First-principles data

formula	symmetry	case	method	remark	surface energy [J/m2]
Be2Mn	P63/mmc	(10-10) surface, 7.1 Å film	GGA-PBEsol	doubtful	3.6
BiCuSeO	P4/nmm, No. 129	(100) slab, 5.8 Å slab	PET-OMAD-S (machine-learned potential)	-	0.6
rock-salt AgCl	Fm-3m	(001) surface, 16.6 Å film	GGA-PBEsol	doubtful: it includes the strain energy of another functional's geometry	0.2
Al2Cu	C2/m, No. 12	(100) slab, 20.1 Å slab	EAM (force field)	-	1.3